Simulation summary

1. Li₂TaVO₆ (space group R3̄, rhombohedral): MACE-MPA-0+D3(BJ) (machine-learned potential) average volume per atom 10.0 Å3/atom
2. Ni₃Ag₃Al₂ (space group R3m, rhombohedral), at 20 GPa: SevenNet-0 (machine-learned potential) average volume per atom 12.7 Å3/atom
3. Zr₂Ni₂ZnGe (space group Amm2, orthorhombic): GGA-PBE average volume per atom 15.4 Å3/atom
4. InAl₄As₄Sb (space group Imm2, orthorhombic), -2.4% uniaxial strain along [100]: MACE-MPA-0 (machine-learned potential) average volume per atom 25.4 Å3/atom
5. PtPd₃Ni₂Si₃ (space group Amm2, orthorhombic), +1% uniaxial strain along [100]: PET-OMat-S (machine-learned potential) average volume per atom 13.5 Å3/atom
6. V₆AlSb (space group Pm3̄, cubic), +3% biaxial strain in the (111) plane: GGA-PBE average volume per atom 14.8 Å3/atom
7. Ni2ZnPb (space group Fm-3m): revPBE average volume per atom 15.2 Å3/atom
8. Rb₄ZrSe₄ (space group P4̄3m, cubic), +2% biaxial strain in the (110) plane: GGA-PBEsol average volume per atom 37.8 Å3/atom